With r2SCAN+rVV10, we obtain for CoTiW₂S₆ (P6₃/mcm, No. 193) a formation energy of -0.98 eV/atom.

Calculations on Mo₅NiP₂ (Fmmm, No. 69) with r2SCAN+rVV10 yield a formation energy of -0.27 eV/atom.

Calculations on elemental bismuth-V (non-spin-polarized) with r2SCAN+rVV10 yield a formation energy of 0.19 eV/atom.

Calculations on FeNbO₂F₄ (Pc, No. 7) with r2SCAN+U+rVV10 yield a formation energy of -2.87 eV/atom.